compound & space group & theory & remark & energy of mixing ΔE_mix (reference states: In2GeSTe2 and In2SiSTe2, both in space group I4mm) [meV atom⁻¹] \\
\hline
In4SiGeS2Te4 & Amm2 & WC & doubtful: it includes the strain energy of another functional's geometry & -0.806 \\